BaSr₂O₃ (P-3m1), Na substitutional on Sr; the study of a defect (r²SCAN, against HSE06's band edges, with one trapped carrier's self-interaction removed); dopant's formation energy in mid-gap -0.25 eV